Computed values

| formula | symmetry | system | method | remark | result |
|---|---|---|---|---|---|
| Fe3Ge | Fm-3m | In substituting for Fe (next to 4 Fe and 4 Ge), 8.33% In | optPBE-vdW | - | DOS near EF (about ±0.4 eV) 0.798 states/eV per atom; spin polarization near EF -9.84 %; total spin moment ms of the cell 20.57 Bohr magnetons; largest on-site spin moment 2.424 Bohr magnetons |
| Ba4AgIn | P4/mmm | - | DFT (PBEsol) | - | K0 16 GPa |
| BaZnAl3 | I4mm | neutral aluminum-site vacancy (V_Al) (4-fold site), 45-atom supercell, elemental reference states | DFT (r2SCAN) | - | energy of formation 1.41 eV |
| NbMo2Se4Te2 | - | isolated sheet | hybrid DFT (HSE06) | - | work function Φ 5.32 eV |
| HfNbTa2C4 | P-1 | - | DFT (PBEsol) | - | volume 11.2 Å³ per atom |
| (010)-oriented Au4AgSn surface | C2/m | film thickness 13.2 Å | DFT (PBEsol) | - | work function Φ 4.91 eV |
| Gd2CuS2Te2O14 | P-1 | neutral O vacancy (site 3 of 7), 42-atom cell | hybrid DFT (HSE06) | doubtful | calculated largest gap near EF 3.637 eV |
| Pd5Ag2 | C2/c | (001) surface, 10.7 Å film | hybrid DFT (HSE06) | - | calculated energy gap 0.00 eV |
| ordered CsAl0.5Ga0.5C2O6 | P-1 | - | DFT (LDA) | doubtful | directionally averaged hole effective mass (harmonic mean) 5.186 m_e |
| In5AsSb4 | I-4 | (100) surface, 20.3 Å film | HISS+SOC | - | ionization potential (IP) 4.52 eV |
| Cs2IrF6 | Fm-3m | neutral iridium-site vacancy (V_Ir), 36-atom supercell, elemental reference states | DFT (LDA) | doubtful: it includes the strain energy of another functional's geometry | energy of formation 8.48 eV |
| (10-10)-oriented Mg3RhCu2 surface | P-3m1 | film thickness 11.4 Å | BEEF-vdW | - | work function Φ 3.84 eV |
| Ti4Nb3N7 | C2/m | neutral nitrogen-site vacancy (V_N) (site 2 of 4), 42-atom supercell, elemental reference states | SevenNet-l3i5 (machine-learned potential) | - | energy of formation 2.04 eV |
| (110)-oriented MgRuNiAl surface | F-43m | film thickness 8.4 Å | hybrid DFT (HSE06) | - | work function Φ 4.30 eV |
| (010)-oriented La5FeAg2 surface | Pbam | film thickness 6.1 Å | DFT (PBEsol) | doubtful | DOS near EF (about ±0.2 eV) 1.098 states/eV per atom |
| Sr2PbO4-type Cd2SnO4 | - | neutral native tin interstitial (Sn_i), 28-atom supercell, elemental reference states | DFT (PBEsol) | - | energy of formation 4.88 eV |
| Co2Ag2Cu | - | (001) thin film, around 11 Å in thickness, indices relative to the ordered structure's axes, outermost Ag exchanged for In | TM | - | net magnetization 0.66 μ_B/atom |
| (10-10)-oriented Co3Zn surface | R-3m | film thickness 6.5 Å | HSEsol | - | DOS near EF (about ±0.2 eV) 0.210 states/eV per atom; spin polarization near EF 17.41 %; largest on-site spin moment 2.228 Bohr magnetons |
| BaAuGa2 | - | (001) thin film, around 14 Å in thickness, indices relative to the ordered structure's axes, outermost Ga exchanged for In | optB88-vdW | - | DOS near EF (about ±0.2 eV) 0.645 states/eV per atom |
| L12 PdCu3 | Pm-3m | - | rev-vdW-DF2 | - | DOS near EF (about ±0.4 eV) 0.400 states/eV per atom |
| V2Al3 | C2/m | neutral vanadium-on-aluminum antisite (14-fold site), cell size N_atoms = 30 | MS-B86bl | - | DOS near EF (about ±0.4 eV) 0.566 states/eV per atom |
| BaZnBiSb | C2/m | neutral antimony-site vacancy (V_Sb), cell size N_atoms = 32 | DFT (PBEsol) | - | DOS near EF (about ±0.4 eV) 0.301 states/eV per atom |
| ordered Cs1.5Rb0.5AgP | Pm | neutral rubidium-on-silver antisite (Rb_Ag), 32-atom supercell, elemental reference states | r2SCAN+D4+SOC | - | energy of formation 1.50 eV |
| YLuSc2InN5 | C2 | - | DFT (PBEsol) | doubtful | average electron effective mass 0.31 m_e |